Compound & Space group & Case & Method & Remark & Result \\
\hline
amorphous Si3N4, surface groups: 4.3 NH2/nm² + 4.3 NH/nm² & - & reaction Hf(NEtMe)4 → HfC12H32N4* (in which the surface's N-Si bond parts; Hf(NEtMe)4 = tetrakis(ethylmethylamido)hafnium), A = 2.33 nm² per cell & HSE06-D3(BJ)//r2SCAN+rVV10 & not checked against measurements; its edge-sharing tetrahedra may be unusually reactive; one patch of a glass that a learned potential made; other bonds change too; the slab has a lower form & E(adsorbed products) − E(separated reactants), with the surface annealed -2.19 eV \\
polar orthorhombic (Pca21) Hf0.5Zr0.5O2 with Ge on 3.12% of the cation sites & - & stress-free, one quasi-random Zr16Hf15GeO64 cell, uniform polarization reversal through the tetragonal structure & DFT-r2SCAN & not checked against measurements & ferroelectric switching barrier 35.7 meV per formula unit; energy offset of the reversed-polarization state from the starting state, without dopant migration -0.4 meV per formula unit; spontaneous polarization P_s (half the switched charge along c) 47.5 μC/cm² \\
gas-phase dissociative ionization e⁻ + GeEt2 → GeEt⁺ + C2H5 + 2 e⁻ & - & - & ωB97M-V//ωB97X-D3(BJ) & not checked against measurements & thermodynamic threshold energy at 0 K 9.28 eV \\
am-Ga2O3 & - & Ga atom (with a share of the trapped electrons; neighbours O at 1.88, 1.91 and 1.95 Å; nearest metal Ga at 2.51 Å; 3.58 Å from the defect) at interstitial H (charge -1; as a hydroxyl; nearest metals Ga at 2.4 Å, Ga at 2.6 Å, Ga at 2.7 Å, Ga at 2.8 Å and Ga at 2.9 Å) & LAK on r2SCAN geometries & such values missed their lab check; a learned potential made the glass; metals trap two of the electrons, and in HSE06 such forms are almost never as stable as charge +1; includes a lasting rearrangement of the glass; the sign means little, as η is near 1 & gallium-71 quadrupolar coupling C_Q -26.1 MHz; asymmetry η_Q of the quadrupole coupling tensor 0.96 \\
the reaction chain-C6* → 2 CCC* on Al-terminated θ-CuAl2(001) & - & chain-C6: a chain of bare carbon atoms & harmonic transition-state theory on rev-vdW-DF2 & this method missed its lab check on barriers; a much lower path may exist & log₁₀ of the forward rate constant k_f (s⁻¹) at 200 °C -4.5; log₁₀ of the forward rate constant k_f (s⁻¹) at 300 °C -1.6; log₁₀ of the forward rate constant k_f (s⁻¹) at 400 °C 0.5 \\
CH2_ads on molybdenum (110) & - & - & r2SCAN+rVV10//rev-vdW-DF2 & the same calculation in rev-vdW-DF2 missed its lab check & formation energy (reference species: CH4(g), H2(g)) 0.19 eV \\
Ca-doped zincblende Al0.67Sc0.33N (12.5% cation substitution) with charge-compensating vacancies on 4.17% of the N sites & - & fully relaxed Al26Sc16Ca6N46 supercell, one special quasi-random structure & DFT-PBEsol & the same calculation in HSE06 missed its lab check & calculated VBM–CBM gap (counting any defect levels) 1.55 eV \\
bixbyite indium oxide & - & complex of a native O interstitial and a native O interstitial, charge +1, spin 1/2, about C1 symmetry, nucleus: In with 6 O at 2.09 to 2.23 Å, 2.2 Å from the atom with the most spin & r2SCAN on HSE06 geometries & - & NQCC of ¹¹⁵In 205 MHz; spin-up minus spin-down electron count in the atom's Voronoi cell -0.003 electrons \\
silicon carbide & F-43m & Si-site Sb at the (111) ISF, q = +1, with respect to the same defect in the bulk on the polar fault's low-energy side & PBEsol on rescaled r2SCAN geometries (VASP) & not checked against measurements; uncertain by about 0.01 eV from the potential step across the fault & E_seg (hexagonal stacking, 0.3 Å from the fault midplane toward the cation face) 0.105 eV; relative energy of the site in a hexagonally stacked layer 2.2 Å from the fault centre towards the anion-terminated face 0.202 eV; relative energy of the site with local cubic stacking 2.8 Å from the fault midplane on the cation-face side 0.031 eV \\
amorphous InGaZnO_x (In/Ga/Zn molar ratio 10/1/1) & - & Ga atom (bonded to 5 O; 3.44 Å from the defect) at interstitial H (charge +1; as a hydroxyl; nearest metals Zn at 2.2 Å, In at 2.5 Å, In at 2.6 Å, In at 2.7 Å and In at 2.9 Å) & DFT-r2SCAN & not checked against measurements; a learned potential made the glass; without the cell's charged background, about 0.2 eV higher per unit of positive charge; with the core hole its sign may differ & Ga 1s binding energy shift without final-state effects, relative to the Ga average in the defect-free film -0.28 eV; Ga 1s binding energy shift in the initial-state approximation, relative to the same atom without the defect 0.06 eV \\
amorphous InGaZnO4 of low density (4.75 g/cm³) & - & O atom (neighbours Zn at 1.92 Å (which has 4 O), In at 2.00 Å (4 O), In at 2.08 Å (5 O); 2.39 Å from the defect) at an O vacancy (charge +2; the missing O was bonded to 3 In; nearest metals In at 2.4 Å, In at 2.6 Å, In at 2.9 Å, Zn at 3.1 Å and In at 4.0 Å) & HSE06 on r2SCAN geometries & such values missed their lab check; a learned potential made the glass & NQCC C_Q for ¹⁷O 6.32 MHz; asymmetry η_Q of the quadrupole coupling tensor 0.57 \\
amorphous SiO2 with 4.1 OH per nm² & - & reaction O-H* + Hf(MeCp)2Me(OMe) → O-Hf(MeCp)2(OMe)* + CH4 (Hf(MeCp)2Me(OMe) = methoxo(methyl)bis(methylcyclopentadienyl)hafnium) at a full inhibitor layer of butylphosphonic acid (bound by BuPO3H2 + OH* → PC4H10O3* + H2O; 3.4 per nm²), less one molecule per cell,, 1.45 nm² cell & r2SCAN+rVV10 & a spectator ligand has slipped on or left its metal; one patch of a glass that a learned potential made; the slab has a lower form & transition-state Bader charge of the reacting O atom -1.52 e; transition-state Bader charge of the reacting H atom 0.47 e; transition-state Bader charge of the reacting Hf atom 2.40 e; transition-state Bader charge of the reacting C atom -0.42 e \\